First-principles data

Task: estimate the DFT-r2SCAN result for Au2CuAl3 (space group P-3m1).
Answer: mean density of states in a window of roughly ±0.2 eV centred on EF 0.237 states/eV per atom

Task: estimate the GFN1-xTB (tight binding) result for Ag2TeI4 (space group I4/m) (+0.8% biaxial strain in the (100) plane) (remark: without LO-TO splitting).
Answer: highest Γ-point phonon frequency 169 cm^-1

Q: What does DFT (LDA) give for BaSrZn2SiSn (space group P3m1)?
A: The cell volume per atom is 25.8 Å³ per atom.

Q: What does mBEEF give for H2 Rb2 Te1 (space group C2/c) (+0.8% isotropic strain within the (100) plane)?
A: The energy difference ΔE with respect to the unstrained lattice is 0.157 meV atom⁻¹ and the average in-plane stress (tensile positive) is 0.117 GPa.